DFT results

Within r2SCAN+D4, HgNO3 (#12) is found to have an E_latt of 181.7 kJ mol⁻¹.